First-principles data

formula & space group & theory & remark & result \\
\hline
Ca$_{4}$AlSn$_{8}$ & Pmm2, no. 25 & DFT (r2SCAN) & - & ρ 5.21 g/cm^3 \\
CsCuIBr6 & P1 & hybrid DFT (HSE06) & - & calculated VBM–CBM gap 2.02 eV \\
Fe$_{2}$O(PO$_{4}$) & C2/c, no. 15 & r²SCAN+U & - & elastic tensor component C$_{44}$ 66.6 GPa; elastic tensor component C$_{55}$ 68.9 GPa; elastic tensor component C$_{66}$ 73.9 GPa; elastic tensor component C$_{15}$ 4.2 GPa; elastic tensor component C$_{25}$ 7.6 GPa; elastic tensor component C$_{35}$ -1.5 GPa \\
SrPt$_{2}$Ga$_{2}$ & P4/nmm, no. 129 & DFT (r2SCAN) & - & Sr 4d partial density of states at the Fermi level per eV per Sr atom 0.39; Pt 5d partial density of states at the Fermi level per eV per Pt atom 0.35; Ga 4s partial density of states at the Fermi level per eV per Ga atom 0.075; Ga 4p partial density of states at the Fermi level per eV per Ga atom 0.46 \\
TiNi$_{4}$Pd & F$\bar{4}$3m, no. 216 & DFT (r2SCAN) & - & local magnetic moment on Ti -0.23 μB; local magnetic moment on Ni 0.39 μB; local magnetic moment on Pd 0.05 μB \\
ytterbium orthochromite (YbCrO$_{3}$) & Pnma, no. 62 & r²SCAN+U & - & band-gap shift per unit pressure -0.1 meV/GPa; calculated ∂E$_{g}$/∂(ln V) 0.02 eV; calculated hydrostatic deformation potential of the lowest direct gap (dE/d ln V) 0.01 eV; d ln μ/d ln V of the magnetic moment μ 0.25; modulus of hydrostatic compression 209 GPa \\
Ti6RhSn2 & P-62m & DFT (r2SCAN) & - & shear modulus G 58.8 GPa; E 153 GPa; Poisson's ratio 0.30; ρ 6.47 g/cm^3; modulus of hydrostatic compression 127 GPa; elastic anisotropy (universal index) 0.41 \\
Nb$_{3}$Mo$_{3}$Si$_{2}$ & R32, no. 155 & DFT (r2SCAN) & - & elastic tensor component C$_{11}$ 389 GPa; elastic tensor component C$_{12}$ 142 GPa; elastic tensor component C$_{13}$ 151 GPa; elastic tensor component C$_{33}$ 374 GPa; elastic tensor component C$_{44}$ 133 GPa; elastic tensor component C$_{14}$ 15.7 GPa \\
NaBaNpCl6 & P-31c & r²SCAN+rVV10 & - & distance to the convex hull 93 meV per atom; crystal binding energy relative to isolated atoms 4.31 eV per atom; ρ 3.57 g/cm^3; DFT+SOC formation energy -2.493 eV per atom \\
Ca$_{2}$PbOsO$_{6}$ & R3, no. 146 & DFT (r2SCAN) & - & magnetic moment per atom 0.20 μ_B/atom \\
Cs$_{3}$InSe$_{3}$ & C2/m, no. 12 & r²SCAN+rVV10 & - & electron mass 16° off the [101] direction 0.27 m₀; effective electron mass in the b direction 0.30 m₀; electron mass 9° off the [10$\bar{1}$] direction 0.44 m₀ \\
Ca2Pd3Ga4Al & P-4m2 & DFT (r2SCAN) & - & width of the hyperbolic frequency range 0.00 eV; mean interband ε″ (800–2500 nm) 42 \\
Na$_{2}$UPuBr$_{8}$ & P2/m, no. 10 & r²SCAN+U shifted to the HSE06 gap & - & calculated absorption onset energy minus bandgap 0.02 eV; photon energy hν at the 10 per micron onset of direct absorption 1.73 eV; direct absorption coefficient at 589 nm 0.0052 per μm; ideal solar cell efficiency for a 0.5 μm thick absorber with direct absorption only 5.4 % \\
Sc$_{3}$Mo$_{2}$Si$_{3}$ & P6$_{3}$/mcm, no. 193 & DFT (r2SCAN) & - & Mo–Mo nearest-neighbor distance 2.63 Å; first-neighbor distance r(Sc–Si) 2.69 Å \\
NiAu3Bi8 & R-3 & r²SCAN+rVV10 & - & Ni 3d partial density of states at the Fermi level per eV per Ni atom 0.53; Au 5d partial density of states at the Fermi level per eV per Au atom 0.12; Bi 6s partial density of states at the Fermi level per eV per Bi atom 0.040; Bi 6p partial density of states at the Fermi level per eV per Bi atom 0.58 \\
Ti$_{4}$ZnAl$_{4}$ & I4/mmm, no. 139 & DFT (r2SCAN) & - & Zn quadrupolar coupling magnitude 9.89 MHz; max. NQR freq. (Zn) 2.97 MHz; main component V$_{zz}$ of the EFG tensor at Al 1.83 ×10²¹ V/m²; (V$_{xx}$ − V$_{yy}$)/V$_{zz}$ at the Al site 0.88; Al quadrupolar coupling magnitude 6.47 MHz; max. NQR freq. (Al) 1.75 MHz \\
CrP$_{2}$O$_{6}$ & C2/c, no. 15 & r²SCAN+U & elastically unstable & elastic tensor component C$_{46}$ -7.7 GPa \\
Pt2Ag6Au & C2/m & DFT (r2SCAN) & - & g(E$_{F}$) 0.27 per eV per atom \\
Co$_{4}$Rh$_{3}$Ir$_{2}$ & C2/m, no. 12 & DFT (r2SCAN) & - & first-neighbor distance r(Co–Rh) 2.51 Å; first-neighbor distance r(Co–Ir) 2.61 Å \\
Zr$_{2}$ZnGa$_{2}$ & C2/m, no. 12 & DFT (r2SCAN) & - & plasma frequency ω$_{p}$ 2.79 eV; Fermi velocity v$_{F}$ (rms) 2.79 ×10⁵ m/s; resistivity–mean free path product (ρλ) 20.0 ×10⁻¹⁶ Ω m²; minimum plasma frequency 2.53 eV; largest principal value of ω$_{p}$ 3.19 eV; figure of merit ρλ along the optimal transport axis 15.8 ×10⁻¹⁶ Ω m² \\
rubidium hexafluoroplatinate(IV) (Rb$_{2}$PtF$_{6}$) & P$\bar{3}$m1, no. 164 & DFT (r2SCAN) & - & in-plane (ab) hole effective mass 15 m₀; hole eff. mass (c direction) 6.8 m₀ \\
5H-CaAlSi & - & DFT (r2SCAN) & - & real part of the dielectric constant at a wavelength of 633 nm 5.4; imaginary part of the dielectric function at 633 nm 9.6 \\
Na2BaSiO4 & I-42m & hybrid DFT (HSE06) & - & calculated minimum vertical gap between the valence and conduction bands 5.86 eV; calculated E$_{g}$ (with SOC) 5.75 eV \\
PtAu$_{2}$Sn$_{2}$Bi$_{2}$ & C2/m, no. 12 & DFT (r2SCAN) & - & electron occupation of the 5p subshell per tin atom 2.5; occupied Sn 5p band center relative to the Fermi level -3.62 eV; electron occupation of the 6s subshell per bismuth atom 1.9; occupied Bi 6s band center relative to the Fermi level -10.98 eV; electron occupation of the 6p subshell per bismuth atom 3.1; occupied Bi 6p band center relative to the Fermi level -2.95 eV \\
Mg$_{2}$Ag$_{7}$Sn$_{2}$Sb & Cmmm, no. 65 & DFT (r2SCAN) & - & L* (CIELAB colour) 83; colour parameter a* 1; b* 2; chroma in the CIE L*a*b* colour space 2 \\
Rb$_{2}$AsF$_{5}$ & Cmcm, no. 63 & DFT (r2SCAN) & - & average volume per atom 17.6 Å³ per atom \\
Na$_{2}$CeNpCl$_{8}$ & P$\bar{1}$, no. 2 & r²SCAN+U & - & hole effective mass m$_{h}$* at 3° to the [110] axis 16 m₀ \\
BaSn$_{2}$S$_{3}$ & C2/c, no. 15 & r²SCAN+rVV10 & - & formation energy from the elements -1.10 eV per atom \\
Ti$_{2}$VGa & Ama2, no. 40 & DFT (r2SCAN) & - & Ti 3d partial density of states at the Fermi level per eV per Ti atom 1.01; V 3d partial density of states at the Fermi level per eV per V atom 0.78; Ga 4s partial density of states at the Fermi level per eV per Ga atom 0.019; Ga 4p partial density of states at the Fermi level per eV per Ga atom 0.22 \\
CsAu(SO$_{4}$)$_{2}$ & P2$_{1}$/c, no. 14 & hybrid DFT (HSE06) & - & calculated minimum vertical gap between the valence and conduction bands 3.42 eV; calculated E$_{g}$ (with SOC) 3.49 eV; calculated E$_{g}$^dir (with SOC) 3.49 eV \\
Ti$_{3}$Ir$_{2}$Au$_{3}$ & P$\bar{6}$2m, no. 189 & DFT (r2SCAN) & - & real part of the dielectric constant at a wavelength of 633 nm 4.5; imaginary part of the dielectric function at 633 nm 25 \\
La$_{2}$AgZn$_{3}$Al$_{4}$ & P$\bar{4}$m2, no. 115 & DFT (r2SCAN) & - & C$_{abs}$/V of a small sphere in water (400–700 nm) 14 μm²/μm³; C$_{abs}$/V of a small sphere in water (700–1350 nm) 5.5 μm²/μm³ \\